DFT results

| formula | system | method | remark | desorption energy of the gaseous product [eV] |
|---|---|---|---|---|
| amorphous SiO2 with 4.1 OH per nm² | etch step (*O)SiF3 + CH3F(g) → *OCH3 + SiF4(g) (CH3F breaking the last Si-O back bond; once the site has reacted with 2 HF), at the Si that starts bonded to F at 1.56, F at 1.57, F at 1.57 and O at 1.60 Å, whose 1.60 Å bond breaks, 1.45 nm² cell | rev-vdW-DF2//r²SCAN+rVV10 | not checked against measurements; a better way to the gas may need less; one patch of a glass that a learned potential made; one site of one small amorphous model; the surface is metastable, as it has a lower form | 0.24 |